DFT results

Task: estimate the LDA result for wurtzite AlN doped with 33.3% Sc on the cation sites ((0001) layer biaxially strained by -1%, one Al32Sc16N48 quasirandom cell, no configurational averaging) (remark: not checked against measurements).
Answer: static dielectric constant perpendicular to c at fixed strain 9.69 and static dielectric constant parallel to c at constant strain, ε∥^S 12.89